Simulation summary

According to DFT (PBEsol), Co2GeSi [P21] (+3% biaxial strain in the (001) plane) has an E(ε) − E(0) of 20.52 meV atom⁻¹ and an avg. in-plane stress (+ = tension) of 9.292 GPa.

According to PBE+rVV10L, Ti2CdSi [P4/mmm] has a computed electronic band gap of 0.0 eV.

At the r²SCAN+D4 level, lithium formate monohydrate (LiCH3O3) shows a computed electronic band gap of 5.9 eV.

At the DFT (r2SCAN) level, Ba2TiSnO6 [P4/mmm] (+1% biaxial strain in the (001) plane) shows a strain component in the direction normal to (001) of -0.650 %.

According to DFT (PBEsol), VNbO4 [I-4m2] has a density of 4.811 g/cm³, a mean NN distance of 1.969 angstrom, a cell length a of 3.856 angstrom, a c-axis lattice parameter of 9.647 angstrom and a shortest V–X distance (X any atom) of 1.971 angstrom.

According to DFT (PBEsol), Na2Zn2CSe [P4mm] (-1.2% uniaxial strain along [001]) (remark: doubtful) has a hole effective mass m_h* harmonically averaged over directions of 0.685 m_0.

According to RPBE, PtCuAl2 [Cm] (remark: doubtful: it includes the strain energy of another functional's geometry) has an enthalpy of formation of -0.6 eV atom⁻¹.

According to HSE03, a two-dimensional structure of ordered In0.5Ga0.5S (on the lattice of InGaSe2) has a computed electronic band gap of 2.1 eV.

At the DFT (PBEsol) level, eta-Fe5Si3 shows a density of states within about 0.4 eV of the Fermi energy of 0.873 states/eV per atom, a spin polarization around the Fermi energy of -47.29 % and a highest spin moment of any atom of 1.842 μ_B. Measurements on it find an ordered moment of 1.55 μB (Mn5Si3 type, for Fe, other of two inequivalent Fe sites).

According to DFT-LDA, rock-salt VC [Fm-3m] has an elastic stiffness coefficient c44 of 203.6 GPa, a ν (Hill average) of 0.222, a longitudinal wave velocity of the polycrystalline aggregate of 10.42 km s⁻¹, a shear sound speed (polycrystalline) of 6.231 km s⁻¹ and a Debye temperature Θ_D from the average sound velocity of 1004 K. When VC (Fm-3m) is measured, the Poisson's ratio is 0.22 (298 K).

According to DFT (PBE), HgCdC2O6 [R-3] has a hole effective mass m_h* harmonically averaged over directions of 1.732 m_0.

At the DFT (PBEsol) level, TiMoN2 [P4/mmm] shows an enthalpy of formation of -1.1 eV atom⁻¹.